First-principles data

crystal & system & theory & remark & result \\
\hline
CNH$_{2}$ adsorbed on the Ni(111) surface & - & RPBE//rev-vdW-DF2 & the same calculation in rev-vdW-DF2 missed its lab check & formation energy relative to CH$_{4}$(g), NH$_{3}$(g) and H$_{2}$(g) 1.65 eV \\
O-site F dopant in amorphous InGaZnO (In/Ga/Zn = 1/2/1) & O site coordinated by one Ga (1.88 Å), two Zn (2.03, 2.12 Å) and one In (2.32 Å) in the pristine host, Fermi level at CBM, relative to ½F$_{2}$ and ½O$_{2}$ & DFT-r2SCAN & a learned potential made the glass; not checked against measurements; one site in one model; in a larger cell the conduction band may take its electrons; includes a lasting rearrangement of the glass & ΔE$_{f}$ (charge -1) 0.58 eV \\
O vacancy with two H inside, in amorphous InGaZnO (cation ratio In:Ga:Zn = 3:2:1) & site average, E$_{F}$ at the conduction-band edge, referenced to ½O$_{2}$ and ½H$_{2}$ & HISS & a learned potential made the glass; not checked against measurements & ΔE$_{f}$ (charge +2) 3.35 eV; ΔE$_{f}$ (charge 0) 4.16 eV \\
CH$_{3}$N(CH)CHCH(O)N(CH$_{3}$)CH$_{3}$ adsorbed on the Co(0001) surface & - & rev-vdW-DF2 & this method missed its lab check & energy of formation from CH$_{4}$(g), NH$_{3}$(g), H$_{2}$O(g) and H$_{2}$(g) 5.96 eV \\
O-site N dopant in amorphous InGaZnO (In/Ga/Zn = 10/1/1) & O site initially coordinated by four In (2.11, 2.18, 2.20, 2.44 Å), Fermi level at the CBM, chemical potentials from ½N$_{2}$ and ½O$_{2}$ & HSE06 (relaxed in HSE06) & a learned potential made the glass; not checked against measurements, and a related check on crystals missed; one site in one model & ΔE$_{f}$ (charge +1) 4.56 eV; ΔE$_{f}$ (charge 0) 4.66 eV; ΔE$_{f}$ (charge -1) 4.23 eV \\
Me-amd adsorbed on Al/Ni-terminated NiAl(110) precovered with 12.8 Al per nm² & 0.94 nm² cell, Me-amd: N,N'-dimethylacetamidinate & RPBE//rev-vdW-DF2 & the same calculation in rev-vdW-DF2 missed its lab check on clean surfaces & formation energy relative to CH$_{4}$(g), NH$_{3}$(g) and H$_{2}$(g) 5.05 eV; adsorption energy relative to that on the clean surface (positive = destabilized) -0.01 eV \\
interstitial O in amorphous InGaZnO$_{4}$ (cooling rate of 270 × 10¹² K/s) & at a site where it rests at charge 0 as a peroxide ion, with O bonded to Zn at 2.00 Å, In at 2.09 Å, and O bonded to In at 2.12 Å, Zn at 2.27 Å, Zn at 2.32 Å, Fermi level at the conduction band minimum, against ½O2 & DD-PBE0 & a learned potential made the glass; not checked against measurements, and a related check on crystals missed; one site in one model & ΔE$_{f}$ (charge 0) 0.79 eV \\
RhCl on Rh(111) with 9.9 preadsorbed O atoms per nm² & 1.01 nm² of surface per periodic cell & rev-vdW-DF2 & this method missed its lab check on clean surfaces; the layer rearranges into a higher form than its reference, and a lower one may exist; the search may have missed a lower arrangement of the layer & energy of formation from Rh(s), HCl(g) and H$_{2}$(g) 1.00 eV; adsorption energy relative to that on the clean surface (positive = destabilized) 0.77 eV \\